Calculated properties

crystal; system; functional; remark; result
methylated amorphous SiO2 with 2.8 × 10¹⁴ Si-CH3/cm² and 1.4 × 10¹⁴ OH/cm² (SiOCH model); reaction O-H* + Si3H8 → O-SiH2(SiH3)* + SiH4, in-plane cell area 1.45 nm²; r2SCAN+rVV10; "this method missed its lab check on barriers; one patch of a glass that a learned potential made; the slab may have a lower form"; "activation barrier from the adsorbed state 1.77 eV; apparent barrier (transition state vs. separated reactants) 1.29 eV"
Si(111), with one H on each top Si atom; reaction Si-H* + AlMe2(OiPr) → Si-AlMe(OiPr)* + CH4 (ligand exchange on a hydrogen-ended surface), 1.15 nm² cell; r2SCAN+rVV10; not checked against measurements; "activation energy from the adsorbed state 1.09 eV; ΔE‡ relative to separated reactants 0.60 eV; reverse activation energy relative to the adsorbed products 1.48 eV; overall energy barrier including desorption (largest rise from any state to a subsequent one) 1.09 eV"